PET-OMAD-S (machine-learned potential) predicts that ZnLiBN2 [I-4m2, no. 119] has a B_0 of 95 GPa.
vdW-DF2 predicts that BeCo2Si [P4/mmm] has a B_0 of 190 GPa.